Simulation summary

At the r²SCAN on HSE06 geometries level, vanadium replacing Ga in monoclinic gallium oxide (charge +1, spin 1/2, on the Ga site with 6 O at a mean 2.00 Å, about Cs symmetry, nucleus: Ga with 4 O at 1.82 to 1.89 Å, 3.34 Å from the atom with the most spin, mean of 2 alike) (remark: the sign means little, as η is near 1) shows a ⁶⁹Ga quadrupole coupling constant of 23.7 MHz.